Relaxed structures from a DFT study of these cases:
- solid Pt(cod)(Me)Br; molecular crystal
- gaseous Pt(cod)(Me)Br

They can include metastable forms, forms that only their symmetry keeps from distorting, and reference structures, such as a clean host or a free molecule. Many lattices were held, and may come from another functional.

The crystal (PtC9H15Br), relaxed in rev-vdW-DF2 with the lattice free:
{"group": "P2_12_12_1", "cell": {"a": 6.94, "b": 10.958, "c": 12.694}, "sites": [["Br", "4a", 0.1235, 0.9015, 0.7642], ["C", "4a", 0.0267, 0.4183, 0.0383], ["C", "4a", 0.0374, 0.5343, 0.4967], ["C", "4a", 0.0536, 0.5538, 0.0599], ["C", "4a", 0.1124, 0.6025, 0.5792], ["C", "4a", 0.1384, 0.5154, 0.3923], ["C", "4a", 0.1463, 0.6363, 0.9907], ["C", "4a", 0.1915, 0.3381, 0.0816], ["C", "4a", 0.2375, 0.7524, 0.1952], ["C", "4a", 0.243, 0.6035, 0.8883], ["H", "4a", 0.007, 0.4041, 0.953], ["H", "4a", 0.0128, 0.6326, 0.6409], ["H", "4a", 0.0292, 0.5128, 0.3291], ["H", "4a", 0.0498, 0.0929, 0.3841], ["H", "4a", 0.0796, 0.7498, 0.2038], ["H", "4a", 0.1046, 0.7329, 0.9967], ["H", "4a", 0.1085, 0.8892, 0.4234], ["H", "4a", 0.1164, 0.0116, 0.0004], ["H", "4a", 0.1327, 0.5973, 0.8255], ["H", "4a", 0.1607, 0.3141, 0.1642], ["H", "4a", 0.1631, 0.3196, 0.3664], ["H", "4a", 0.1957, 0.2502, 0.0387], ["H", "4a", 0.1966, 0.2385, 0.7735], ["H", "4a", 0.2225, 0.1667, 0.6481], ["H", "4a", 0.2314, 0.5942, 0.3751], ["Pt", "4a", 0.1642, 0.403, 0.6202]]}

A free molecule (1 Br, 9 C, 15 H and 1 Pt atoms), relaxed in rev-vdW-DF2:
26
pbc="F F F"
H 0.859 2.283 -0.038
H -0.361 2.711 1.154
H 2.92 0.373 -0.239
H 2.423 -1.281 -0.601
H -1.117 2.601 -1.369
H -2.169 1.936 -0.119
H 1.829 -0.16 -2.579
H 1.313 1.311 -1.764
H -0.242 -1.591 2.887
H -0.473 -3.107 1.949
H -1.892 -2.141 2.43
H -0.092 0.647 2.246
H 1.568 -0.96 1.606
H -2.224 0.123 -1.651
H -0.345 -1.135 -2.398
Br -2.433 -2.628 -0.57
C -0.072 1.932 0.432
C 2.034 -0.264 -0.427
C -1.197 1.792 -0.618
C 1.29 0.214 -1.694
C -0.843 -2.082 2.106
C 0.198 0.64 1.19
C 1.17 -0.32 0.811
C -1.238 0.447 -1.304
C -0.143 -0.274 -1.754
Pt -0.763 -1.068 0.311
